DFT (PBEsol) gives PuOsB4 in Cmmm (remark: not the ground state) a cell volume per atom of 10.0 Å³ per atom.
DFT (r2SCAN) gives the (10-10) surface of Y4PdZn2Al in R-3m (5.7 Å film) a ⟨dNN⟩ of 2.903 Å, a height difference between the highest and lowest nuclei in the film of 4.485 Å and a smallest interatomic separation of 2.733 Å.